DFT results

Task: estimate the DD-PBE0 on HSE06 geometries result for Zn on Al's site next to Zr on Al's site in wurtzite AlN [P63mc] (charge +1, spin 1/2, about Cs symmetry, nucleus: Al with 4 N at 1.87 to 1.90 Å, 1.9 Å from the atom with the most spin) (remark: the isotropic part lacks core polarization).
Answer: isotropic hyperfine parameter a for ²⁷Al -24.2 MHz and ²⁷Al dipolar hyperfine coupling b (A∥ = a_iso + 2b) 1.06 MHz